Simulation summary

DFT-r2SCAN predicts that an O atom (bonded to 2 In and 1 Ga; 2.82 Å from the defect) at an O vacancy holding one H (charge -1; as H on metal; the missing O was bonded to 1 Ga and 2 Zn; nearest metals Ga at 1.8 Å, Zn at 2.0 Å, Zn at 2.7 Å, Ga at 3.0 Å and Ga at 3.3 Å) in amorphous InGaZnO4 (cooled at 3 K/ps) (remark: such values missed their lab check; a learned potential made the glass; metals trap two of the electrons, and in HSE06 such forms are almost never as stable as charge +1; includes a lasting rearrangement of the glass) has a nuclear quadrupole coupling constant C_Q of ¹⁷O of 5.53 MHz and an EFG asymmetry parameter η of 0.49.
DLPNO-CCSD(T)/CBS//B3LYP-D4 plus ωB97M-V/SMD solvation predicts that the Si-N bond-breaking step in wet etching of hydrogen-rich nitride or polysilazane by water alone (cluster model SiH2(NH2)-NHSiH3) (3 further explicit waters, in pure water, associative path) (remark: this method missed its lab check; ωB97M-V's Si-N barriers are far below those from measured etch rates) has an effective activation Gibbs energy at 25 °C (maximum rise above the lowest preceding minimum, reactants included) of 89.8 kJ/mol and a per-bond log10 TST rate (rate in s⁻¹) in water alone at T = 25 °C of -2.9.
transition-state theory on optB88-vdW//r2SCAN+rVV10 gives the reaction O-H* + Hf(NMe2)4 → O-Hf(NMe2)3* + HNMe2 (Hf(NMe2)4 = tetrakis(dimethylamido)hafnium) at a full inhibitor layer of bis(dimethylamino)dimethylsilane (bound by SiMe2(NMe2)2 + H* → SiC4H12N* + C2H7N; 1.4 per nm²) on Cu2O(100) slab with 5.6 bridge-bonded OH per nm² (native Cu oxide model) (1.43 nm² cell, gas at 10 Pa) (remark: not checked against measurements; with estimated vibrations) an Ea for desorption of the gaseous product (Arrhenius, 250 °C) of 0.44 eV and a lg(k_des/s⁻¹) for gaseous product desorption, T = 250 °C of 12.6.
r2SCAN-D4//ωB97X-D3(BJ) predicts that the gas-phase dissociative electron attachment e⁻ + P(OMe)3 → P(OMe)2 + OCH3⁻ (remark: not checked against measurements) has a thermochemical onset at 0 K of 2.27 eV.
HISS gives nitrogen incorporated in place of oxygen in an amorphous oxide of In, Ga and Zn in the atomic ratio 2:3:1 (at an O site originally bonded to Ga at 1.98 Å, In at 2.14 Å, In at 2.20 Å, In at 2.28 Å) (remark: a learned potential made the glass; not checked against measurements, and a related check on crystals missed; one site in one model) a trap depth Ec − Et (+/-) of 1.20 eV and a trap level Et − Ev (+/-) of 2.21 eV.
PBE0-D3(BJ)//ωB97X-D3(BJ) gives the gas-phase protolysis CoCp(CO)2 + HCOOH → Co(HCOO)(CO)2 + CpH (remark: the same calculation in ωB97M-V missed its lab check on activation energies; the saddle lies below the separated products) an activation enthalpy at 298 K relative to the separated reactants on the triplet surface of 54.1 kJ/mol.
DFT-PBEsol predicts that cobalt on the tantalum site in WC-type TaN (remark: not checked against measurements) has a change in defect formation energy at -1.5% volumetric strain under hydrostatic deformation of -104 meV, a change in defect formation energy at +1.5% volumetric strain under hydrostatic deformation of 92 meV, a strain-induced change in formation energy, (001) biaxial strain of -2% of -200 meV, a strain-induced change in formation energy, (001) biaxial strain of +2% of 89 meV, a formation energy change ΔE_form (uniaxial stress ∥ [100], -1% strain) of -29 meV and a formation energy change ΔE_form (uniaxial stress ∥ [100], +1% strain) of 22 meV.
r2SCAN on HSE06 geometries gives P on Si's site next to interstitial H in Si2N2O (space group Cmc21) (charge -1, spin 1/2, about C1 symmetry, nucleus: Si with 3 N at 1.64 to 1.75 Å and 1 O at 1.65 Å, 4.1 Å from the atom with the most spin) (remark: this charge is never the stable one; the isotropic part lacks core polarization) a ²⁹Si Fermi contact term of -9.04 MHz and an anisotropic HF interaction constant b for ²⁹Si (defined by A∥ = a + 2b) of -1.26 MHz.
RPBE//rev-vdW-DF2 gives Rh(CO)2 on the (111) surface of rhodium (remark: the same calculation in rev-vdW-DF2 missed its lab check) a ΔE_form (ref. Rh(s), CH4(g), H2O(g), H2(g)) of 3.38 eV.
r2SCAN+rVV10 gives HfCl4 adsorbed on a full inhibitor layer of acetic acid (bound by AcOH → C2H3O2* + ½ H2; 7.6 per nm²), less one molecule per cell, on clean Ru(0001) surface (1.57 nm² cell) (remark: not checked against measurements; the inhibitors move aside, over an unknown barrier) a molecular E_ads, negative for exothermic adsorption of -1.32 eV.
rev-vdW-DF2//r2SCAN+rVV10 gives acetic acid adsorbed on bare α-Al2O3(0001) (coverage 0.73 per nm², intact) (remark: at best metastable, as a reacted form is lower in r2SCAN+rVV10) an adsorption energy, negative when adsorption is favourable of -1.51 eV.
DD-r2SCAN predicts that a defect pair of copper on the zinc site and fluorine on the oxygen site in B4 ZnO (in its lowest form at each charge) (remark: not checked against measurements) has an Ω_rel at q = 0 of 5.2 Å3, a dE_f/dε for biaxial strain in the (001) plane, tension positive, q = 0 of -80 meV/%, a lowest slope of formation energy vs. tensile strain among defect orientations, uniaxial stress along [100], charge 0 of -25 meV/% and a rate of change of the formation energy with uniaxial-stress tensile strain along [100], q = 0, highest value over orientations of -20 meV/%.
PBE0-D3(BJ)//ωB97X-D3(BJ) gives AlCl3 + BH3 → AlHCl2 + BH2Cl (gas-phase ligand exchange) (remark: not checked against measurements) a ΔH of reaction at 298 K of 41.8 kJ/mol.
CCSD(T)//ωB97X-D3(BJ) predicts that the gas-phase dissociation AlClBr → AlCl + Br (remark: not checked against measurements) has a 0 K bond dissociation energy of 2.27 eV.
ωB97M-V/C-PCM//B3LYP-D4 with no outer waters gives the aqueous equilibrium [Hf(OH)2(H2O)6]²⁺ + C2H5NO2 ⇌ [Hf(C2H5NO2)(OH)2(H2O)3]²⁺ + 3 H2O (ligand, in any protonation state: glycinate) (remark: not checked against measurements, and ωB97M-V/SMD's mean absolute error on binding constants is 8.1 log units) a log K value for the reaction at 25 °C of 13.2.
harmonic transition-state theory on r2SCAN+rVV10//rev-vdW-DF2 predicts that the reaction CH3NCH2* → CH3NCH* + H* on Si-terminated TiSi(210) (axes b < c < a) (remark: the same calculation in rev-vdW-DF2 missed its lab check on barriers) has a log10 of the forward rate constant in s⁻¹ at 200 °C of 5.9, a log10 of the forward rate constant in s⁻¹ at 300 °C of 7.2, a log10 of the forward rate constant in s⁻¹ at 400 °C of 8.1, a log10(k_rev/s⁻¹) at 300 °C, per site at unit coverages of 8.2 and a log10 of the reactive sticking probability at 300 °C of 0.0.